r2SCAN-D4//ωB97X-D3(BJ) predicts that the gas-phase dissociative electron attachment e⁻ + GaMe2(PH3) → GaMe(PH3)⁻ + CH3 (remark: not checked against measurements; a structure keeps a stray imaginary mode) has a reaction threshold energy from thermochemistry at 0 K of 1.43 eV.

r2SCAN ΔSCF on HSE06 geometries predicts that the mean line of the regular Ga atoms inside the Al0.5Ga0.5N in a stack of pseudomorphic Al0.5Ga0.5N on GaN(0001) (remark: one small model of the interface; the alloy is an ordered stand-in; includes this model's interface dipole) has a Ga 2p binding energy shift relative to the average inside the GaN layer of 0.20 eV.

B2GP-PLYP-D3(BJ)//ωB97X-D3(BJ) gives the gas-phase dissociative electron attachment e⁻ + GaMe3(OMe2) → GaMe2(OMe2)⁻ (as loosely held pieces) + CH3 (remark: not checked against measurements) a reaction threshold energy from thermochemistry at 0 K of 2.62 eV.

r²SCAN gives an O atom (bonded to 1 In and 2 Ga; 3.09 Å from the defect) at an O vacancy holding two H (charge 0; as two H on metals; the missing O was bonded to 2 In, 1 Ga and 1 Zn; nearest metals Zn at 1.9 Å, Ga at 2.1 Å, In at 2.5 Å, In at 3.1 Å and In at 3.6 Å) in amorphous phase of In-Ga-Zn-O with 3:2:1 cation stoichiometry (remark: not checked against measurements; a learned potential made the glass; with the core hole its sign may differ) an initial-state oxygen 1s core-electron binding energy minus its mean value in the film without defects of 0.07 eV and an initial-state O 1s core-level shift (CLS) from the same atom's binding energy in the pristine structure of 0.00 eV.

HSE06 gives Na_{Hf} in baddeleyite-type hafnium(IV) oxide (charge -2, spin 1/2, about C1 symmetry, nucleus: Hf with 7 O at 2.03 to 2.31 Å, 2.04 Å from the atom with the most spin) (remark: this charge is never the stable one; the isotropic part lacks core polarization) a principal component of A(¹⁷⁷Hf) with the smallest absolute value of -22.9 MHz, a ¹⁷⁷Hf principal hyperfine coupling constant (middle by magnitude) of -25.2 MHz and a ¹⁷⁷Hf A-tensor eigenvalue of largest magnitude of -26.8 MHz.

r²SCAN gives scandium digermanide (ScGe2) [Cmcm] (r2SCAN structure, axes c < a < b) a v_F (Fermi-surface average) of 8.20 ×10⁵ m/s.

LDA predicts that Hf0.5Zr0.5O2 + 6.25 at.% Yb (cation basis), orthorhombic Pbca, antipolar, with 1.56% of O sites empty to balance the dopant charge (stress-free, one quasi-random Hf15Zr15Yb2O63 cell) (remark: not checked against measurements; 4f levels left out) has a computed energy gap (counting any defect levels) of 3.47 eV.

transition-state theory on rev-vdW-DF2//r2SCAN+rVV10 predicts that (1,3-cyclohexadiene)(p-cymene)ruthenium adsorbed on a full inhibitor layer of bis(dimethylamino)dimethylsilane (bound by SiMe2(NMe2)2 + H* → SiC4H12N* + C2H7N; 2.1 per nm²) on amorphous SiO2 with 4.1 OH per nm² (1.45 nm² cell) (remark: not checked against measurements; one patch of a glass that a learned potential made; the slab has a lower form; with estimated vibrations) has a molecular desorption activation energy from the local Arrhenius slope at 250 °C of 0.62 eV, a log10 of the molecular desorption rate constant in s⁻¹ at 150 °C of 11.5 and a log10 of the molecular desorption rate constant in s⁻¹ at 250 °C of 13.0.

HSE06 predicts that N_{i} in zincblende gallium monoarsenide (charge 0, spin 1/2, about C2v symmetry, nucleus: Ga with 4 As at 2.41 to 2.44 Å, 2.41 Å from the atom with the most spin, mean of 2 alike) has a Voronoi atomic spin population ρ of 0.002 electrons, a spin-up minus spin-down s occupation in the atom's PAW sphere of -0.004 electrons, a p-orbital spin population in the atom's PAW sphere of -0.014 electrons and an integrated d spin density inside the atomic PAW sphere of 0.010 electrons.

ωB97M-V//ωB97X-D3(BJ) gives the gas-phase dissociative ionization e⁻ + NbH4 → NbH3 + H⁺ + 2 e⁻ (remark: not checked against measurements; a structure keeps a stray imaginary mode) a reaction threshold energy from thermochemistry at 0 K of 16.18 eV.

r2SCAN + harmonic transition-state theory gives a regular Ga-O bond near the interface of amorphous HfO2 on amorphous InGaZnO4 (1.4 Å into the amorphous InGaZnO4 from interface 1, total charge 0, reaction: among the atoms of Ga-O + HF, a step that breaks Ga-O, In-O, In-O, In-O, In-F, In-O, In-O, Zn-O, Zn-O, O-Hf, O-Hf and Hf-O and forms Ga-F, Ga-O, Ga-O, Ga-O, In-O, In-O, In-O, In-O, Zn-O, O-Hf, Hf-O, Hf-O and Hf-H) (remark: one path at one site in one model; a more direct path may be much lower; may include a change elsewhere in the stack; only H's modes are counted, with one too many at the saddle; no tunnelling; not checked against measurements) a H/D KIE for the forward step at 125 °C of 1.0, a H/D KIE for the forward step at 400 °C of 1.0, a H/D KIE for the reverse step at 125 °C of 0.9 and a H/D KIE for the reverse step at 400 °C of 0.9.

HSE06-D3(BJ) on r2SCAN+rVV10 geometries gives monolayer GaSe-type GaTe on a polar monolayer of α-In2Se3 (1×1 on 1×1 cells, the polar layer strained to fit, as the polar layer's dipole switches from away from GaSe-type GaTe to toward it) (remark: not checked against measurements) an area-normalised change in total energy of 2.07 meV/Å^2 and a change in electrostatic potential difference (top vacuum minus bottom vacuum) of 2.573 V.

transition-state theory on HSE06-D3(BJ)//r2SCAN+rVV10 gives the reaction MoCl5 → MoCl4* + Cl* at a full inhibitor layer of (dimethylamino)trimethylsilane (bound by SiMe3(NMe2) + H* → SiC3H9* + C2H7N; 3.4 per nm²) on a-TiO2 (4.1 OH/nm²) (1.46 nm² cell, gas at 10 Pa) (remark: not checked against measurements; from a constrained structure, not a true saddle; one patch of a glass that a learned potential made; the top may be a constrained point on the way into the layer; with estimated vibrations) a log10 k_fwd (k_fwd in s⁻¹, adsorbed reactant) at 400 °C of 7.5.

ωB97M-V//r2SCAN+rVV10 predicts that the reaction [C2H3O2]* + MoO2Cl2 → Cl* + [C2H3O2]MoO2Cl at a full inhibitor layer of acetic acid (bound by AcOH + NH2* → C2H3O2* + NH3; 4.3 per nm²) on a-Si3N4 with 4.3 NH2/nm² and 4.3 NH/nm² (1.16 nm² cell) (remark: not checked against measurements; from a constrained structure, not a true saddle; its edge-sharing tetrahedra may be unusually reactive; one patch of a glass that a learned potential made; the slab has a lower form) has a TS energy relative to separated reactants of 0.79 eV and an activation barrier relative to the adsorbed state of 1.87 eV.

PBEsol gives Rh/Rh(111), single adatom at a B-type step with alternating Rh and Ti edge atoms (remark: the same calculation in r2SCAN+rVV10 missed its lab check on metal adatoms; the added element's arrangement is assumed; one such structure, met by chance) an E_ads relative to the isolated atom, incorporated or surface-restructured configuration of -6.252 eV.

HSE06 on r2SCAN geometries gives a Zn atom (bonded to 4 O at 1.86 to 2.04 Å) in amorphous phase of In-Ga-Zn-O with 1:2:1 cation stoichiometry (defect-free, quenched sample 4) (remark: such values missed their lab check; a learned potential made the glass; the sign means little, as η is near 1) a ⁶⁷Zn C_Q of 26.1 MHz.

r2SCAN + dilute-defect thermodynamics gives V_{Nb} in niobium disilicide (NbSi2) [P6222] (remark: this method missed its lab check on diffusion in compounds) an apparent defect formation energy at 300 °C, stoichiometric composition of 2.41 eV, an effective formation energy at 300 °C with 0.2 at.% excess Nb of 4.77 eV and an effective formation energy at 300 °C with 0.2 at.% excess Si of 0.18 eV.

TASK on r2SCAN geometries predicts that Si3Ge:Bi (P-4m2, [Bi] = 2.5×10²⁰ cm⁻³, 2.08% of Ge sites) (ordered alloy, periodic array of neutral dopants, at the undoped r2SCAN lattice, no spin-orbit coupling) (remark: not checked against measurements) has a carrier group velocity at the Fermi surface divided by that of the pristine host band, corrected for the array's zone folding of 1.02, a spectral weight retained by the unfolded band at E_F of 84 %, a relative Bi weight in the band's Fermi-surface states of 6.3 % and a projected weight of the undoped band on the atom to be replaced, at the Fermi surface of 0.9 %.

r2SCAN+rVV10 predicts that a surface Cu atom (bonded to 9 Cu, and to O of the adsorbate; 0.1 Å above the adsorbate-free surface's top heavy atom) beside reacted SOCl2 (split into OS (on Cu) and 2 × Cl (on Cu)) on bare (111)-oriented copper surface (coverage 1.14 per nm²) (remark: other products may be lower) has a min. Cu-Cu bond distance of 2.47 Å, a d_max(Cu–Cu) of 2.66 Å and a Cu(surface)-O(adsorbate) bond distance of 1.94 Å.

HSE06 predicts that an O atom (bonded to 1 Zr at 2.08 Å and 2 Hf at 2.12 to 2.16 Å; 4.4 Å into the amorphous Hf0.5Zr0.5O2 from the SiO2/Hf0.5Zr0.5O2 interface nearest the channel's upper face) in a stack of Hf0.5Zr0.5O2/SiO2 gate stack on Si(001) (remark: one small model of the interface) has a q_O (IAO, ground state) of -0.79 e.

PBEsol ΔSCF on r2SCAN+rVV10 geometries gives a C atom (bonded to 3 H and C) of intact adsorbed BuOH on bare (110)-oriented tungsten surface (coverage 0.88 per nm²) (remark: not checked against measurements; the hole is probably overscreened in this small cell) a core-level C 1s binding-energy shift (relative to C bonded to 3 H and C in gaseous BuOH, after adding the adsorbate-free surface's work function) of -0.81 eV.

PBEsol on rescaled r2SCAN geometries (VASP) predicts that Ge on In's site at the intrinsic stacking fault on (111) in InP [F-43m] (charge +1) (remark: not checked against measurements; uncertain by about 0.005 eV from the potential step across the fault) has a dopant segregation energy at the site closest to the fault plane, taken from the side of the polar fault with the lower dopant energy, negative values meaning segregation is favored of 0.029 eV and a minimum segregation energy over sites near the planar fault, for the side of the polar fault on which the defect has the lower energy, negative if bound to the fault of -0.001 eV.

HSE06 ΔSCF on r2SCAN geometries predicts that a Zn atom (neighbours O at 1.93, 1.98 and 2.08 Å; H at 1.60 Å; nearest metal Ga at 2.94 Å; 1.6 Å from the defect) at interstitial H (charge -1; as H on metal; nearest metals Zn at 1.6 Å, Zn at 1.7 Å, Ga at 2.7 Å, Zn at 3.1 Å and In at 3.1 Å) in low-density a-InGaZnO4 model with ρ = 5.24 g·cm⁻³ (remark: not checked against measurements; a learned potential made the glass; usually not the lowest form at this charge; without the cell's charged background, about 0.2 eV higher per unit of positive charge) has a Zn 2p binding energy relative to the average for zinc in the defect-free film of -0.43 eV.

B2GP-PLYP-D3(BJ)//ωB97X-D3(BJ) gives gaseous ReO (name: rhenium monoxide) (remark: not checked against measurements) a VDE (anion) of 1.79 eV.